Computed values

- CuAgZnZrSe₄ (C2): r²SCAN (remark: doubtful: it includes the strain energy of another functional's geometry) alloy formation enthalpy from the Fmm2 parent compounds Cu₂ZnZrSe₄ and Ag₂ZnZrSe₄ -0.287 meV/atom